Task: estimate the PBEsol on HSE06 geometries result for the Fᵢ-Au_{Si} associate in diamond cubic Si in Fd3̄m (charge 0, spin 1, about Cs symmetry, nucleus: Si with 4 Si at 2.36 Å, 3.72 Å from the atom with the most spin, mean of 2 alike) (remark: the ground state is unsure; the isotropic part lacks core polarization).
Answer: Si-29 contact hyperfine constant -5.94 MHz and silicon-29 dipolar hyperfine coupling constant (A∥ − A_iso)/2 -1.19 MHz